Relaxed structures from a DFT study of interstitial Be at the P core of the 90° Shockley partial in InP (F-43m)

They can include metastable forms and reference structures, such as a clean host or a free molecule. Learned potentials proposed many of the starting structures, and made any amorphous part.

The defect in the dipole's cell (BeIn288P288, charge +1, net moment 1 μB), relaxed in r2SCAN:
577
Lattice="20.4103 -20.5032 0.021 22.9027 20.5032 -0.0398 0 0 16.707" pbc="T T T"
P 11.417 -10.662 0.019
In 28.273 -9.802 0.003
P 21.099 -7.286 0.005
P 28.305 -7.224 0.006
In 8.949 -6.363 0.014
In 30.72 -6.416 0.023
P 23.588 -3.892 0.002
P 30.793 -3.853 -0.002
P 37.703 -3.935 -0.009
P 8.848 -3.809 0.013
In 3.966 -2.976 0.002
In 18.901 -2.991 0
P 19.322 -0.457 -0.009
In 8.181 0.41 0.034
P 36.885 2.936 -0.016
P 22.062 2.991 -0.005
P 29.412 3.012 -0.012
In 17.372 3.9 -0.003
In 24.471 3.884 -0.017
P 17.442 6.441 0.006
P 24.6 6.429 -0.006
P 31.894 6.372 0.035
In 19.831 7.282 -0.004
In 27.023 7.276 -0.001
In 34.316 7.261 -0.013
P 12.65 9.794 -0.014
P 19.845 9.83 0.001
P 27.053 9.833 -0.007
In 15.047 10.623 0.031
In 22.24 10.691 -0.012
In 29.474 10.689 0.004
P 22.187 13.247 -0.021
P 29.439 13.249 -0.018
In 17.4 14.022 -0.009
In 24.59 14.106 -0.026
P 26.573 -0.521 0.142
P 3.537 -0.439 0.063
In 31.889 3.796 0.108
P 15.013 13.171 0.081
In 14.53 0.597 0.196
In 33.206 -3.078 0.26
P 33.945 -0.607 0.86
In 12.043 0.601 1.469
P 36.011 -0.63 1.725
P 12.742 -3.718 1.93
In 12.665 -6.296 2.03
Be 26.893 -1.527 2.035
P 30.051 -0.443 1.978
In 40.867 0.449 2.035
In 25.116 0.589 2.032
P 11.422 3.047 2.015
In 6.755 3.901 2.031
In 13.785 3.943 2.05
In 9.064 7.289 2.031
In 23.232 17.51 2.044
P 22.855 20.056 2.043
P 17.63 -17.507 2.083
In 20.041 -16.648 2.091
P 19.915 -14.093 2.091
P 27.083 -14.052 2.068
In 15.033 -13.266 2.095
In 22.322 -13.242 2.092
P 15.031 -10.687 2.092
P 22.285 -10.679 2.09
P 29.449 -10.665 2.079
In 31.865 -9.898 2.088
In 10.214 -9.759 2.113
In 17.456 -9.83 2.096
In 24.685 -9.825 2.092
P 31.852 -7.357 2.089
P 17.5 -7.262 2.102
P 10.226 -7.174 2.101
P 24.697 -7.249 2.09
In 19.92 -6.414 2.098
In 27.096 -6.444 2.082
P 20.063 -3.851 2.109
P 5.224 -3.814 2.103
P 27.217 -3.705 2.079
In 36.524 -3.14 2.09
In 22.472 -2.972 2.096
In 29.717 -2.984 2.09
In 7.645 -2.91 2.139
In 15.261 -2.929 2.063
P 15.886 -0.443 2.12
P 22.79 -0.419 2.101
In 4.785 0.433 2.129
In 18.251 0.428 2.113
P 4.393 2.981 2.069
P 18.5 2.98 2.088
P 25.693 3.048 2.082
In 35.563 3.728 2.071
In 28.185 3.85 2.078
In 20.886 3.858 2.091
P 35.511 6.323 2.064
P 21.004 6.41 2.089
P 28.236 6.41 2.089
P 13.841 6.478 2.084
In 30.68 7.245 2.125
In 16.246 7.26 2.095
In 23.402 7.283 2.088
P 16.25 9.804 2.113
P 23.439 9.839 2.082
P 30.705 9.825 2.093
In 18.64 10.658 2.092
In 25.848 10.702 2.081
P 18.592 13.209 2.088
P 25.813 13.261 2.068
In 20.978 14.082 2.072
In 28.229 14.131 2.073
P 20.846 16.637 2.051
In 34.238 -6.539 2.213
P 33.052 2.893 2.243
P 7.238 -0.372 2.253
P 34.171 -3.999 2.386
In 32.376 0.426 2.612
P 12.311 -0.416 3.858
P 26.489 -0.512 3.984
P 39.578 -0.44 4.045
In 37.102 0.428 3.969
In 28.892 0.47 4.039
In 11.635 -2.881 4.09
In 1.143 0.434 4.149
P 14.919 2.973 4.125
P 36.859 2.97 4.14
P 7.874 3.112 4.142
In 39.297 3.838 4.125
In 10.264 3.947 4.114
P 10.255 6.491 4.121
P 24.443 16.648 4.137
In 19.647 17.523 4.124
P 21.232 -17.518 4.178
In 23.631 -16.659 4.182
P 16.277 -14.106 4.177
P 23.509 -14.102 4.18
In 18.697 -13.252 4.178
In 25.902 -13.249 4.173
P 11.418 -10.677 4.193
P 18.669 -10.692 4.178
P 25.854 -10.689 4.178
In 28.246 -9.856 4.163
In 13.83 -9.768 4.172
In 21.08 -9.846 4.18
P 21.115 -7.285 4.181
P 28.246 -7.292 4.172
P 13.85 -7.184 4.152
In 30.675 -6.587 4.18
In 16.296 -6.369 4.188
In 23.513 -6.437 4.193
In 9.028 -6.233 4.193
P 30.64 -4.06 4.168
P 23.625 -3.874 4.181
P 37.711 -3.907 4.19
P 16.408 -3.805 4.197
P 9.062 -3.628 4.198
In 3.942 -2.988 4.181
In 18.864 -2.97 4.193
P 3.544 -0.445 4.173
In 14.704 0.402 4.201
In 21.694 0.46 4.233
P 22.07 2.995 4.181
P 29.367 2.98 4.191
In 17.306 3.829 4.171
In 24.478 3.885 4.182
P 17.409 6.385 4.183
P 24.612 6.434 4.177
P 31.882 6.359 4.238
In 19.802 7.248 4.178
In 34.315 7.242 4.159
In 12.655 7.291 4.171
In 27.034 7.295 4.175
P 12.643 9.832 4.175
P 19.832 9.802 4.176
P 27.079 9.859 4.167
In 15.056 10.611 4.208
In 22.226 10.674 4.172
In 29.503 10.739 4.173
P 22.18 13.23 4.16
P 29.508 13.318 4.156
In 17.402 14.041 4.181
In 24.58 14.094 4.155
In 26.019 -3.1 4.299
P 19.298 -0.436 4.261
In 31.879 3.784 4.326
P 15.033 13.15 4.255
In 8.358 0.593 4.381
In 32.942 -3.118 4.464
P 32.263 -0.629 5.101
In 10.84 0.596 5.655
P 30.194 -0.618 5.957
P 36.144 -0.503 6.11
In 40.827 0.431 6.138
In 29.613 -3.107 6.249
In 25.342 0.433 6.249
P 11.429 3.045 6.178
P 25.706 2.968 6.233
In 13.819 3.861 6.228
P 13.834 6.418 6.242
P 35.559 6.405 6.249
In 9.063 7.288 6.219
P 25.804 13.244 6.242
In 20.979 14.089 6.245
In 28.218 14.107 6.239
P 20.842 16.648 6.215
In 23.228 17.522 6.221
P 22.856 20.072 6.188
P 17.605 -17.52 6.256
In 20.022 -16.664 6.264
P 19.902 -14.105 6.269
P 27.082 -14.059 6.275
In 22.31 -13.256 6.27
In 15.074 -13.223 6.266
P 15.049 -10.656 6.255
P 22.273 -10.695 6.271
P 29.445 -10.661 6.256
In 31.855 -9.874 6.288
In 10.216 -9.764 6.28
In 17.474 -9.818 6.266
In 24.67 -9.84 6.267
P 17.518 -7.258 6.26
P 24.7 -7.28 6.274
P 31.844 -7.331 6.296
P 10.226 -7.178 6.278
In 27.104 -6.476 6.289
In 19.937 -6.413 6.273
In 12.664 -6.299 6.265
P 20.081 -3.856 6.265
P 27.226 -3.916 6.326
P 5.203 -3.844 6.261
P 12.731 -3.715 6.272
In 36.516 -3.05 6.259
In 22.492 -2.991 6.289
In 7.611 -2.918 6.264
In 15.231 -2.912 6.31
P 22.947 -0.455 6.252
P 6.994 -0.43 6.315
In 4.626 0.427 6.296
In 18.086 0.436 6.342
P 4.383 2.985 6.257
P 18.477 2.976 6.268
In 20.876 3.848 6.27
In 35.649 3.846 6.27
In 6.755 3.891 6.258
In 28.142 3.864 6.258
P 20.998 6.403 6.268
P 28.232 6.419 6.266
In 16.231 7.241 6.272
In 23.4 7.27 6.268
In 30.668 7.272 6.304
P 16.246 9.788 6.292
P 23.436 9.826 6.261
P 30.699 9.842 6.268
In 18.638 10.643 6.265
In 25.845 10.687 6.256
P 18.599 13.194 6.259
In 34.243 -6.533 6.354
P 15.635 -0.374 6.432
P 33.228 2.941 6.421
P 34.197 -3.99 6.457
In 33.868 0.464 6.785
P 10.574 -0.429 8.031
In 29.153 0.445 8.217
In 37.373 0.401 8.152
In 25.893 -13.205 8.35
P 13.888 -7.228 8.329
P 37.705 -3.935 8.332
In 11.263 -2.898 8.262
P 39.757 -0.457 8.27
P 26.658 -0.442 8.252
In 21.784 0.436 8.35
P 36.884 2.933 8.336
P 7.931 2.986 8.323
P 22.079 2.98 8.349
P 29.401 2.983 8.319
P 14.999 3.111 8.341
In 24.502 3.833 8.344
In 10.288 3.902 8.275
In 39.297 3.851 8.318
P 24.61 6.391 8.346
P 10.25 6.452 8.3
In 12.652 7.253 8.328
In 34.312 7.256 8.342
P 12.645 9.796 8.341
P 27.054 9.824 8.348
P 22.187 13.244 8.337
P 29.439 13.247 8.337
In 17.398 14.02 8.34
In 24.589 14.105 8.331
P 24.457 16.66 8.31
In 19.649 17.49 8.31
P 21.219 -17.523 8.354
In 23.615 -16.66 8.361
P 16.281 -14.092 8.358
P 23.51 -14.099 8.358
In 18.701 -13.241 8.36
P 11.416 -10.665 8.373
P 18.672 -10.679 8.359
P 25.872 -10.652 8.354
In 13.841 -9.798 8.352
In 21.085 -9.83 8.36
In 28.277 -9.826 8.353
P 21.131 -7.266 8.362
P 28.31 -7.269 8.368
In 8.948 -6.364 8.369
In 16.326 -6.395 8.355
In 23.536 -6.408 8.367
In 30.711 -6.429 8.379
P 30.79 -3.861 8.37
P 8.848 -3.809 8.368
P 16.476 -3.841 8.352
P 23.692 -3.843 8.361
In 3.966 -2.977 8.357
In 18.915 -2.986 8.364
In 26.093 -2.962 8.383
P 19.377 -0.455 8.351
P 3.536 -0.44 8.417
In 1.112 0.426 8.351
In 8.183 0.41 8.388
In 17.373 3.904 8.361
P 17.441 6.445 8.364
P 31.887 6.366 8.386
In 19.831 7.282 8.359
In 27.023 7.266 8.36
P 19.844 9.831 8.359
In 15.045 10.616 8.377
In 22.24 10.688 8.351
In 29.473 10.686 8.36
P 15.013 13.162 8.422
In 31.883 3.791 8.457
In 33.202 -3.091 8.614
In 14.533 0.601 8.566
P 33.959 -0.624 9.195
In 12.042 0.605 9.826
P 36.018 -0.637 10.073
P 12.746 -3.715 10.283
P 17.626 -17.509 10.436
In 20.037 -16.65 10.444
P 19.913 -14.095 10.445
P 27.082 -14.058 10.422
In 15.033 -13.265 10.448
In 22.318 -13.245 10.445
P 15.035 -10.686 10.445
P 22.285 -10.685 10.444
P 29.448 -10.679 10.436
In 31.857 -9.895 10.445
In 17.46 -9.826 10.449
In 24.682 -9.825 10.446
P 24.722 -7.266 10.446
In 27.12 -6.419 10.446
In 12.666 -6.294 10.383
P 27.248 -3.859 10.446
In 36.535 -3.147 10.435
In 22.516 -2.973 10.447
In 15.267 -2.923 10.415
P 30.072 -0.482 10.378
P 22.971 -0.438 10.43
In 25.415 0.437 10.382
In 40.856 0.447 10.383
P 4.391 2.978 10.423
P 18.514 2.979 10.443
P 25.727 2.979 10.429
P 11.419 3.051 10.369
In 35.552 3.725 10.422
In 20.907 3.846 10.448
In 28.181 3.826 10.442
In 6.754 3.897 10.385
In 13.781 3.948 10.404
P 35.512 6.321 10.417
P 21.011 6.401 10.444
P 28.249 6.391 10.438
P 13.836 6.482 10.438
In 9.063 7.281 10.387
In 23.417 7.252 10.444
P 23.444 9.815 10.436
P 30.707 9.821 10.447
In 18.635 10.661 10.446
In 25.847 10.696 10.435
P 18.587 13.212 10.441
P 25.812 13.256 10.422
In 20.973 14.083 10.425
In 28.227 14.128 10.428
P 20.842 16.638 10.402
In 23.228 17.51 10.397
P 22.847 20.056 10.394
In 10.215 -9.76 10.467
P 31.844 -7.356 10.452
P 17.512 -7.258 10.455
P 10.228 -7.174 10.454
In 19.935 -6.408 10.451
P 5.222 -3.816 10.457
P 20.095 -3.846 10.458
In 29.65 -3.02 10.463
In 7.643 -2.911 10.493
P 15.911 -0.439 10.474
In 4.784 0.431 10.483
In 18.285 0.424 10.468
In 30.684 7.242 10.484
In 16.242 7.265 10.45
P 16.244 9.809 10.468
In 34.238 -6.564 10.556
P 7.238 -0.372 10.606
P 33.046 2.892 10.585
P 34.196 -4.034 10.712
In 32.422 0.409 10.953
P 12.313 -0.415 12.21
In 37.097 0.424 12.327
In 11.635 -2.881 12.441
P 39.576 -0.44 12.398
P 21.229 -17.52 12.53
In 23.629 -16.661 12.535
P 16.277 -14.107 12.53
P 23.507 -14.106 12.532
In 18.697 -13.251 12.531
In 25.901 -13.252 12.527
P 11.42 -10.679 12.546
P 18.674 -10.689 12.531
P 25.856 -10.696 12.53
In 28.251 -9.868 12.526
In 13.831 -9.767 12.524
In 21.086 -9.838 12.531
P 21.135 -7.276 12.532
P 28.257 -7.323 12.53
P 13.853 -7.182 12.504
In 30.667 -6.564 12.545
In 16.3 -6.366 12.536
In 23.536 -6.41 12.527
In 9.027 -6.234 12.545
P 30.669 -4.042 12.536
P 23.69 -3.851 12.531
P 37.71 -3.907 12.546
P 16.418 -3.802 12.544
In 3.939 -2.989 12.535
In 18.877 -2.966 12.529
In 26.094 -2.986 12.519
P 3.54 -0.447 12.526
P 26.495 -0.447 12.542
In 1.137 0.432 12.5
In 14.707 0.404 12.544
In 21.799 0.431 12.542
In 28.903 0.421 12.463
P 14.92 2.976 12.474
P 22.099 2.977 12.533
P 36.851 2.967 12.492
P 7.874 3.111 12.497
In 17.308 3.831 12.517
In 24.525 3.823 12.536
In 39.291 3.836 12.477
In 10.262 3.948 12.47
P 17.408 6.388 12.534
P 24.629 6.389 12.532
P 10.252 6.492 12.481
In 19.802 7.247 12.526
In 34.314 7.238 12.513
In 12.651 7.293 12.526
In 27.04 7.281 12.522
P 12.64 9.833 12.531
P 19.83 9.801 12.527
P 27.081 9.847 12.517
In 22.226 10.67 12.518
In 29.503 10.734 12.526
P 22.177 13.227 12.51
P 29.508 13.314 12.509
In 17.397 14.042 12.535
In 24.577 14.093 12.507
P 24.439 16.647 12.49
In 19.645 17.523 12.478
P 9.062 -3.629 12.551
P 19.369 -0.439 12.598
P 29.369 2.954 12.551
P 31.885 6.348 12.592
In 15.052 10.612 12.566
P 15.029 13.15 12.612
In 8.359 0.592 12.735
In 31.867 3.767 12.679
In 32.994 -3.124 12.776
P 32.395 -0.659 13.344
In 10.842 0.595 14.009
P 30.324 -0.56 14.34
P 36.182 -0.501 14.489
In 40.825 0.43 14.492
P 11.429 3.044 14.532
P 22.854 20.072 14.543
P 17.603 -17.52 14.609
In 20.021 -16.664 14.616
P 19.903 -14.105 14.622
P 27.082 -14.058 14.631
In 22.311 -13.254 14.621
In 15.073 -13.226 14.618
P 15.047 -10.659 14.608
P 22.277 -10.693 14.622
P 29.446 -10.661 14.625
In 31.856 -9.87 14.645
In 10.217 -9.763 14.631
In 17.472 -9.821 14.616
In 24.675 -9.833 14.612
P 17.514 -7.261 14.61
P 24.71 -7.273 14.618
P 10.227 -7.178 14.63
In 19.932 -6.417 14.611
In 27.111 -6.442 14.609
In 12.665 -6.298 14.616
P 20.07 -3.859 14.61
P 27.247 -3.881 14.6
P 5.202 -3.844 14.613
P 12.733 -3.714 14.622
In 36.52 -3.051 14.621
In 22.479 -2.995 14.594
In 29.636 -3.015 14.591
In 7.611 -2.918 14.617
In 4.625 0.427 14.648
In 25.34 0.431 14.642
P 4.383 2.986 14.61
P 18.48 2.975 14.611
In 20.881 3.843 14.603
In 35.64 3.84 14.623
In 6.755 3.891 14.612
In 13.819 3.86 14.578
In 28.164 3.865 14.622
P 13.835 6.417 14.594
P 21 6.399 14.613
P 28.236 6.422 14.619
P 35.559 6.401 14.603
In 16.23 7.243 14.625
In 9.063 7.289 14.582
In 23.402 7.267 14.601
P 16.245 9.791 14.649
P 23.436 9.823 14.605
P 30.702 9.841 14.621
In 18.637 10.645 14.616
In 25.846 10.684 14.603
P 18.597 13.196 14.612
P 25.803 13.242 14.593
In 20.976 14.09 14.595
In 28.217 14.107 14.591
P 20.839 16.649 14.571
In 23.226 17.522 14.575
P 31.847 -7.328 14.653
In 34.245 -6.528 14.717
In 15.233 -2.911 14.654
P 22.943 -0.461 14.65
P 6.992 -0.43 14.667
In 18.096 0.433 14.655
P 25.723 2.964 14.655
In 30.672 7.269 14.655
P 34.201 -3.988 14.814
P 15.643 -0.375 14.77
P 33.223 2.928 14.777
In 33.885 0.448 15.105
P 10.571 -0.431 16.384
In 37.389 0.407 16.527
In 29.128 0.466 16.467
In 25.955 -3.061 16.577
In 11.264 -2.899 16.614
P 39.768 -0.457 16.633
In 10.29 3.9 16.631
P 21.22 -17.52 16.707
In 23.617 -16.657 16.714
P 16.279 -14.094 16.712
P 23.512 -14.094 16.711
In 18.699 -13.246 16.713
In 25.895 -13.197 16.702
P 18.663 -10.686 16.712
P 25.873 -10.641 16.706
In 13.841 -9.798 16.704
In 21.074 -9.846 16.709
P 13.885 -7.229 16.681
In 23.499 -6.452 16.695
In 16.321 -6.398 16.704
P 16.465 -3.845 16.702
In 1.114 0.427 16.704
In 21.702 0.455 16.674
P 7.932 2.987 16.677
P 14.998 3.107 16.691
In 39.298 3.852 16.672
P 10.253 6.45 16.658
In 12.657 7.25 16.682
P 24.459 16.661 16.663
In 19.648 17.49 16.669
